Computed values

- (001)-oriented vanadium surface (Pm-3n), film thickness 4.1 Å: GGA-PBEsol surface energy 2.95 J/m2; vs expt.: V (bcc, Im-3m): mean surface energy 2.5 J/m²
- (11-20)-oriented Hg3S2Se surface (P3m1), film thickness 4.2 Å: GGA-PBEsol ionization energy 5.44 eV